Calculated properties

crystal, space group, system, measured, method, remark, result
phosphosilicate glass with one P to eight Si (modelled as Si32P4O74), -, "reaction P=O + H2O → P(OH)-OH of one molecule with one P=O bond, at one 1.45 Å bond picked as typical, with the attacked P bonded to O at 1.45, O at 1.55, O at 1.55 and O at 1.59 Å, and the double bond's O to 1 P", -, r2SCAN+rVV10, this method missed its lab check on reaction energies; the glass is a bond-switching model, G(products) − G(reactants) at 25 °C with each gas at 1 bar 0.97 eV; G(products) − G(reactants) at 400 °C with each gas at 1 bar 1.61 eV; G(products) − G(reactants) at 900 °C with each gas at 1 bar 2.42 eV
W on S's site in free-standing monolayer WS2 (2H) under 2% biaxial tension, -, -, -, dielectric-dependent range-separated hybrid r2SCAN, -, favoured charge state q for EF in the middle of the gap 0.00 e; upper limit of the stable charge-state range 1 e; minimum stable defect charge q_min -1 e
Ni2Si, "Pnma, no. 62", "(101) face, outer planes as cut: Si/Si/Ni/Ni at depths of 0.0/0.8/1.1/1.4 Å, axes: 5.0 × 3.7 × 7.0 Å", Ni2Si (Pnma): work function = 4.94 eV, optB88-vdW//rev-vdW-DF2, not checked against measurements, electron work function 4.84 eV
reaction RhCl(CO)2* + H* → Rh(CO)2* + HCl* on the Rh(111) surface, -, -, -, rev-vdW-DF2, this method puts whole depositions too far uphill, energy of reaction with all species adsorbed separately 1.27 eV
CH3C(CH)NCHCH adsorbed on Ni/Si-terminated NiSi(010) (axes b < a < c), -, -, -, r2SCAN+rVV10//rev-vdW-DF2, the same calculation in rev-vdW-DF2 missed its lab check, "formation energy relative to CH4(g), NH3(g) and H2(g) 4.76 eV"
a-SiO2 with a surface OH coverage of 4.1 per nm², -, "reaction [C5H9O2]* + Ru(EtCp)2 → EtCp* + [C5H9O2]Ru(EtCp) (Ru(EtCp)2 = bis(ethylcyclopentadienyl)ruthenium) at a full inhibitor layer of pivalic acid (bound by tBuCOOH + OH* → C5H9O2* + H2O; 2.8 per nm²), 1.45 nm² surface unit cell, gas-phase pressure of 10 Pa", -, transition-state theory on ωB97M-V//r2SCAN+rVV10, "not checked against measurements; from a constrained structure, not a true saddle; one patch of a glass that a learned potential made; the final products' energy is unknown; the slab has a lower form; with estimated vibrations", "log10(r_net / s⁻¹) per site at 150 °C, competing reactions neglected -52.2; log10(r_net / s⁻¹) per site at 250 °C, competing reactions neglected -42.9; log10(r_net / s⁻¹) per site at 350 °C, competing reactions neglected -36.5"
gas-phase reaction Ir(thd)(cod) → Ir(thd) + cod, -, "cod: 1,5-cyclooctadiene, thd: 2,2,6,6-tetramethyl-3,5-heptanedionato", -, PBE0-D3(BJ), -, "shortest Ir-C bond to the ligand that leaves, measured in the reactant before dissociation 2.080 Å; max. Ir-C bond length, leaving ligand in reactant 2.093 Å; Σ(Wiberg-Mayer bond orders) to the leaving ligand 2.37; q_Bader(leaving ligand) in the reactant -0.18 e; electronic dissociation energy to unrelaxed fragments 678 kJ mol⁻¹"
unsupported 6-cation-layer (011) slab cleaved from ferroelectric o-HfO2 (Pca21), -, "polar axis: c, cell area: 37 Å², adsorbed H2O: 3 per face, H⁺ moved from positive to negative face: 1", -, r2SCAN+rVV10, not checked against measurements, mean bond distance to the cation for 1-coordinate H2O on the positively polarised face 2.16 Å; ⟨q_Bader⟩ for H2O coordinated by 1 cation on the positive polar face 0.01 e
amorphous In-Zn oxide (In:Zn = 1:1), -, "Zn atom (bonded to 5 O; 3.81 Å from the defect) at an O vacancy holding one H (charge +1; as H on metal; the missing O was bonded to 3 In and 1 Zn; nearest metals Zn at 1.9 Å, In at 2.2 Å, In at 2.6 Å, In at 2.7 Å and Zn at 2.7 Å)", -, HSE06 on r2SCAN geometries, such values missed their lab check; a learned potential made the glass, ⁶⁷Zn quadrupole coupling constant (C_Q) 17.9 MHz
HBr adsorbed on the (131) surface of C54-phase TiSi2 with mixed Si/Ti termination (lattice parameters a < b < c), -, -, -, r2SCAN+rVV10//rev-vdW-DF2, "the same calculation in rev-vdW-DF2 missed its lab check; some starts fell apart, so it may be short-lived", adsorption energy ΔE_ads (exothermic negative) -0.22 eV
NH2(ads) → NH(ads) + H(ads) on ε-TaN(10-11) (N termination), -, -, -, RPBE//rev-vdW-DF2, not checked against measurements, energy of reaction with all species adsorbed separately -0.55 eV
(01-12) InF3, -, "reaction InI* + 2 F* → In vacancy + InF2I(g) at a top In atom (originally bonded to 6 F), 1.17 nm^2 surface supercell", -, r2SCAN+rVV10, not checked against measurements, desorption energy of the etching product 4.62 eV
the gas-phase dissociative ionization e⁻ + COBr → CBr⁺ + O + 2 e⁻, -, -, -, ωB97M-V//ωB97X-D3(BJ), not checked against measurements, 0 K thermochemical threshold energy 16.34 eV
Li4Ba3Bi4, "Immm, no. 71", r2SCAN-optimized geometry with lattice parameters a < b < c, -, PBEsol + Boltzmann transport with a constant relaxation time, "the same calculation in r2SCAN missed its lab check on Hall coefficients for a constant mean free path; without dispersion, so weakly bound layers or chains may lie too far apart; so anisotropic that a polycrystal's value can lie far from the mean", "ordinary Hall coefficient for B ∥ a and ωcτ ≪ 1 at 295 K (RH < 0 for electrons) 16.0 ×10⁻¹⁰ m³/C; low-field ordinary Hall constant at 295 K for a field applied along the b direction (positive if hole-like) 89.6 ×10⁻¹⁰ m³/C; low-field ordinary RH (295 K, H ∥ c) 5.91 ×10⁻¹⁰ m³/C; orientationally averaged weak-field ordinary Hall coefficient at 295 K 37.2 ×10⁻¹⁰ m³/C"
LiMg2Tl, "Fm-3m, no. 225", -, -, PBEsol + Boltzmann transport with electron-phonon scattering, the same calculation in r2SCAN missed its lab check; the lattice has imaginary phonons at 295 K in one or more functionals, phonon-limited electrical resistivity at 295 K 32.0 μΩ cm; EMFP at 295 K (ρλ product / phonon-limited resistivity) 6.03 nm
Au_1 on clean GaN(10-10), -, before reaction with the surface, -, HSE06+D3(BJ)//r2SCAN+rVV10, the same calculation in r2SCAN+rVV10 missed its lab check, "adatom binding energy Eb, free-atom reference (positive = bound) 2.00 eV"
aqueous conversion of [MoO2(PO4)(OH)(H2O)]²⁻ to [MoO2(HPO4)(H2PO4)(OH)(H2O)]²⁻ by uptake of one neutral H3PO4 molecule, -, "ligand, in any protonation state: phosphate", -, r2SCAN-D4/SMD//B3LYP-D4 with no outer waters, "not checked against measurements, and ωB97M-V/SMD's mean absolute error on binding constants is 8.1 log units", log K at 25 °C 6.9
isolated Mo adatom on Ag(100), -, -, -, transition-state theory on r2SCAN+rVV10, this method missed its lab check on barriers, "surface-diffusion hop rate per path, lowest-barrier direction, 25 °C 62000 s⁻¹; surface-diffusion hop rate per path, lowest-barrier direction, 100 °C 2.1e+06 s⁻¹; surface-diffusion hop rate per path, lowest-barrier direction, 250 °C 1.2e+08 s⁻¹; surface-diffusion hop rate per path, lowest-barrier direction, 400 °C 1.1e+09 s⁻¹"
the gas-phase reaction HfCp(NMe2)3 + HF → HfCpF(NMe2)2 + HNMe2, -, -, -, ωB97M(2)//PBE0-D3(BJ), not checked against measurements; the reactants first form a complex; the barrier from the reactants' complex may be much higher, "ΔH‡ (298 K), one step, relative to separated reactants -49.8 kJ mol⁻¹"
the gas-phase reaction ZnI2 + H2O → ZnI(OH) + HI, -, -, -, transition-state theory on ωB97M(2)//ωB97M-V, not checked against measurements; the saddle lies below the separated products; the barrier from the reactants' complex may be much higher, log10 of the reaction frequency per molecule (s⁻¹) in 100 Pa of co-reactant at 200 °C -6.0; log10 of the reaction frequency per molecule (s⁻¹) in 100 Pa of co-reactant at 300 °C -4.2; log10 of the reaction frequency per molecule (s⁻¹) in 100 Pa of co-reactant at 400 °C -2.9
bare amorphous InGaZnO4, -, "C atom (in C2H5Zn; bonded to 2 H, C and Zn) of reacted ZnEt2 (split into C2H5Zn (on O) and C2H5 (on In)), coverage 0.86 per nm²", -, r2SCAN ΔSCF on r2SCAN+rVV10 geometries, "not checked against measurements; one small patch, and a learned potential made the glass; other products may be lower", "core-level C 1s binding-energy shift (relative to C bonded to 2 H, C and Zn in gaseous ZnEt2) -0.62 eV; initial-state part of the C 1s shift (relative to C bonded to 2 H, C and Zn in gaseous ZnEt2) 0.76 eV; final-state (screening) part of the C 1s shift (relative to C bonded to 2 H, C and Zn in gaseous ZnEt2) -1.38 eV"
hydroxylated α-Al2O3(0001) (15.3 bridging OH/nm²), -, "Si atom (bonded to 3 Cl and Si) of intact adsorbed Si2Cl6, θ = 0.73 nm⁻²", -, r2SCAN on r2SCAN+rVV10 geometries, "partly dissociated, with a bond stretched by over 18%; a bond of the surface opens", "Q_Bader of Si (ground state) 2.01 e; final-state Bader charge of Si, including the core-hole charge 1.35 e; adsorbate's uptake of Bader electrons in response to core ionisation (overstates the charge transfer) 0.13"
single Cu adatom at a densely packed step edge of Ir(100), -, -, -, transition-state theory on PBEsol with r2SCAN+rVV10's prefactor, the same calculation in r2SCAN+rVV10 missed its lab check on barriers, adatom jump rate per path on the terrace at 25 °C 1.0 s⁻¹; adatom jump rate per path on the terrace at 100 °C 340 s⁻¹; adatom jump rate per path on the terrace at 250 °C 260000 s⁻¹; adatom jump rate per path on the terrace at 400 °C 1e+07 s⁻¹
the gas-phase ion-pair formation e⁻ + CuCl(vtms) → Cu(vtms)⁺ (rearranged) + Cl⁻ + e⁻, -, vtms: vinyltrimethylsilane, -, B2GP-PLYP-D3(BJ)//ωB97X-D3(BJ), not checked against measurements, 0 K thermochemical threshold energy 7.08 eV